{"compound": "ScAl3", "space_group": "Pm-3m", "system": "randomly distributed Ag_Al substitutional defects, 5.8 per 100 lattice sites, or 8% of the Al sites", "method": "PBEsol", "smallest nearest-neighbour separation between silver atoms [Å]": 2.91, "shortest Ag–Sc distance [Å]": 2.89, "shortest Ag–Al distance [Å]": 2.80, "smallest nearest-neighbour separation between scandium atoms [Å]": 3.91, "shortest Sc–Al distance [Å]": 2.80, "smallest nearest-neighbour separation between aluminum atoms [Å]": 2.81}